Simulation summary

- LaAg4Al2 (space group I4/mmm), (100) surface, 3.5 Å film: DFT-PBEsol surface energy 1.28 J/m²
- Zn<sub>4</sub>AgAu<sub>5</sub>(1 1 0) slab (space group P4/mmm), 6.4 Å film: PET-MAD-S 1.6 (machine-learned potential) surface energy 0.91 J/m²
- Ta2Co3Cu3 (space group Cm), (010) surface, 9.0 Å film: EAM (force field) surface energy 2.04 J/m²
- AgCuNiSn (space group Ama2), (100) surface, 8.7 Å film: DFT-PBEsol surface energy 1.09 J/m²
- PtCo(1 0 1) slab (space group P4/nmm), 10.0 Å film: PET-OMat-S (machine-learned potential) surface energy 1.89 J/m²
- Ag<sub>2</sub>AuPt(11-20) slab (space group P-6m2), 5.6 Å film: DFT-PBEsol surface energy 1.48 J/m²
- CoZrSi(1 0 0) slab (space group P4/nmm), 16.7 Å film: MACE-MPA-0 (machine-learned potential) surface energy 2.40 J/m²
- Pd<sub>7</sub>Pt<sub>2</sub>(10-10) slab (space group P-62m), 6.6 Å film: DFT-PBEsol surface energy 1.77 J/m²
- IrRu<sub>3</sub>(1 0 0) slab (space group Pmmn), 4.3 Å film: DFT-r2SCAN surface energy 2.73 J/m²
- Zr6GaBi2 (space group P-62m), (10-10) surface, 6.6 Å film: DFT-PBEsol surface energy 1.51 J/m²
- Ni<sub>3</sub>Pt(10-10) slab (space group R-3m), 6.8 Å film: MEAM (force field) surface energy 1.78 J/m²
- Sn<sub>2</sub>BaTe<sub>3</sub>(0 1 0) slab (space group P-1), 7.0 Å film: DFT-r2SCAN (remark: doubtful: it includes the strain energy of another functional's geometry) surface energy 0.39 J/m²
- Pd<sub>2</sub>PtHf(1 0 0) slab (space group I4/mmm), 4.0 Å film: PET-OMat-S (machine-learned potential) surface energy 1.86 J/m²
- IrFe<sub>8</sub>(1 1 0) slab (space group I4/mmm), 12.1 Å film: vdW-DF-C09 (remark: doubtful: it includes the strain energy of another functional's geometry) surface energy 3.31 J/m²
- Au<sub>2</sub>Pt(11-20) slab (space group P-3m1), 7.1 Å film: DFT-PBEsol surface energy 1.60 J/m²
- Sc4InGaN2 (space group P-6m2), (11-20) surface, 8.0 Å film: BEEF-vdW (remark: doubtful: it includes the strain energy of another functional's geometry) surface energy 1.45 J/m²